Computed values

compound & space group & case & method & remark & result \\
\hline
Ba5BiSbO2 & Cm & - & HLE17 & - & calculated VBM–CBM gap 1.44 eV \\
Ag2CuInSe4 (100) & I-42m, #121 & 14.2 Å thick film & hybrid DFT (HSE06) & - & calculated VBM–CBM gap 0.00 eV \\
Sc8Te3Se & Amm2 & - & DFT (PBEsol) & - & atomic volume 21.1 Å3/atom \\
FePdNi3 (001) & P-1, #2 & 10.7 Å thick film & hybrid DFT (HSE06) & - & calculated VBM–CBM gap 0.00 eV \\
Bi4P4Te3S & Pm, #6 & - & DFT (PBEsol) & - & density of states within about 0.4 eV of the Fermi energy 0.207 states/eV per atom; energy relative to the composition-weighted average of BiPTe and BiPS in their Pnma forms 10.81 meV per atom \\
Zn6S5Se & Pm, #6 & neutral S monovacancy (V_S) (site 4 of 5), calculated in a cell of 24 atoms & hybrid DFT (HSE06) & - & calculated max. energy gap near EF 2.045 eV; calculated energy gap between occupied and unoccupied states 2.045 eV \\
As2Se3 & - & Si substituting for As (6-fold site) in a sheet, 12.5% Si & DFT (r2SCAN) & doubtful & E_vac − EF 4.49 eV \\
LiSr3IrO6 & R-3c, #167 & Ba replacing Sr (Ba_Sr), 1/12 substitution & hybrid DFT (HSE06) & doubtful: the cells may differ in a second way, such as a distortion that only some of them made, so their differences needn't come from the stated change & substitution energy -0.06 eV \\
cobalt tellurite (001) & Pnma, #62 & 10.5 Å thick film & DFT (r2SCAN) & not the ground state & calculated VBM–CBM gap 1.41 eV \\
Cs3AgF4 (100) & Immm, #71 & 8.1 Å thick film & DFT (PBEsol) & - & electron affinity 1.18 eV \\
Co3Si & Cmcm, #63 & - & r²SCAN+rVV10 & - & density of states within about 0.2 eV of the Fermi energy 0.473 states/eV per atom; electron spin polarization in an energy window around EF -9.08 %; largest on-site spin moment 1.925 μB \\
Nb5Se4 & I4/m, #87 & Ga replacing Nb (Ga_Nb) (7-fold site), 1/15 substitution & SCAN+rVV10 & doubtful: it includes the strain energy of another functional's geometry & substitution energy 1.84 eV \\
Ga3Al4As6Sb & Imm2, #44 & neutral Ga monovacancy (V_Ga) (site 2 of 3), calculated in a cell of 28 atoms & N12 & doubtful & total spin moment per cell 0.000 μB; largest on-site spin moment 0.000 μB \\
half-Heusler ZrPdGe & - & Pt replacing Pd (Pt_Pd), 1/16 substitution & TASK & - & calculated max. energy gap near EF 0.853 eV; calculated energy gap between occupied and unoccupied states 0.853 eV \\
GeSiN2O & Pc, #7 & C replacing N (C_N) (site 1 of 4), 1/16 substitution & DSH & - & calculated max. energy gap near EF 3.878 eV; calculated energy gap between occupied and unoccupied states 3.878 eV; total spin moment per cell 1 μB; largest on-site spin moment 0.492 μB \\
CuIn & - & (10-10) film, about 11 Å thick, with Au for the outermost In & MS0 & - & E_vac − EF 4.65 eV \\